* CaZnCdSeO$_{6}$ (space group R3), in the CaZnCdTeO$_{6}$ lattice: HSE06 (remark: doubtful: a control may not isolate what it is meant to, or may not be quite as described) calculated E$_{g}$^dir 2.964 eV
* Ga$_{2}$S$_{3}$ (gallium(III) sulfide) (space group Cm), +1.6% [001] uniaxial strain: GLLB-SC calculated E$_{g}$^dir 2.944 eV [lab value: unstrained Ga2S3 (Cc): band gap 2.8 eV]